According to r2SCAN+rVV10, a (11-20)-oriented rhombohedral Hg4TeSe3 surface (R3m, no. 160) has a VBM depth below vacuum of 5.34 eV.
At the r2SCAN level, the (001) surface of Ag2MgSiTe4 (I-42m) shows a VBM depth below vacuum of 5.14 eV.
According to r2SCAN, a (10-1)-oriented monoclinic potassium hafnium telluride K2HfTe3 surface (C2/m, no. 12) has a VBM depth below vacuum of 4.69 eV.
According to r2SCAN+rVV10, a (110)-oriented orthorhombic GeBrF3 surface (Cmc21, no. 36) has a VBM depth below vacuum of 8.42 eV.
At the r2SCAN+rVV10 level, a (001) slab of alumotantite (TaAlO4) shows a VBM depth below vacuum of 8.16 eV.
At the r2SCAN level, a (001)-oriented monoclinic cesium cobalt oxide CsCo3O6 surface (C2/m, no. 12) shows a VBM depth below vacuum of 2.57 eV.
According to r2SCAN, a (01-12)-oriented trigonal scandium indium oxide Sc2In4O9 surface (P-3c1, no. 165) has a VBM depth below vacuum of 6.02 eV.
At the r2SCAN level, a (101)-oriented tetragonal dysprosium protactinium oxide DyPaO4 surface (P4/mmm, no. 123) (remark: 4f levels left out) shows a VBM depth below vacuum of 6.49 eV.
According to r2SCAN+rVV10, the (10-1) surface of Ba3Sn2P4 (P21/c) has a VBM depth below vacuum of 3.81 eV.
According to r2SCAN+U, the (110) surface of MgV2O6 (P-1) has a VBM depth below vacuum of 8.61 eV.
According to r2SCAN+rVV10, the (100) surface of BiInS3 (P21/m) has a VBM depth below vacuum of 6.27 eV.
According to r2SCAN+U, a (2-11)-oriented triclinic gadolinium copper oxide Gd3CuO6 surface (P-1, no. 2) has a VBM depth below vacuum of 5.88 eV.
According to r2SCAN+rVV10, a (11-23)-oriented rhombohedral barium zirconium oxide Ba2Zr7O16 surface (R-3, no. 148) has a VBM depth below vacuum of 6.32 eV.
At the r2SCAN+rVV10 level, a (010)-oriented monoclinic barium arsenide BaAs2 surface (Pc, no. 7) shows a VBM depth below vacuum of 4.25 eV.
At the r2SCAN level, the (110) surface of CdSiN2 (I-42d) shows a VBM depth below vacuum of 5.73 eV.
At the r2SCAN level, the (100) surface of ScV3O9 (P21/m) shows a VBM depth below vacuum of 8.25 eV.
According to r2SCAN, a (111)-oriented cubic thallium praseodymium oxide TlPr3O6 surface (Ia-3, no. 206) (remark: 4f levels left out) has a VBM depth below vacuum of 5.38 eV.
According to r2SCAN, the (111) surface of Ag4SiO4 (P42/n) has a VBM depth below vacuum of 6.10 eV.
According to r2SCAN, a (0001)-oriented rhombohedral Ge5Te6 surface (R-3, no. 148) has a VBM depth below vacuum of 4.62 eV.
According to r2SCAN, the (110) surface of Mg2GaPN4 (Pmn21) has a VBM depth below vacuum of 4.47 eV.
According to r2SCAN+rVV10, a (0001)-oriented 2H-CdI2 surface (P-3m1, no. 164) has a VBM depth below vacuum of 6.61 eV.
According to r2SCAN+rVV10, the (11-20) surface of MgZnTeS (P3m1) has a VBM depth below vacuum of 5.60 eV.
At the r2SCAN level, a (011)-oriented orthorhombic K-Tl-Bi compound K3Tl3Bi2 surface (Cmcm, no. 63) shows a VBM depth below vacuum of 3.51 eV.
According to r2SCAN, a (010)-oriented orthorhombic TbCN2F surface (Cmcm, no. 63) (remark: 4f levels left out) has a VBM depth below vacuum of 6.48 eV.